DFT results

a fit to the RPA's screening (on r2SCAN's bands) gives wurtzite-stannite CZGS a reciprocal screening length of 1.29 Å⁻¹.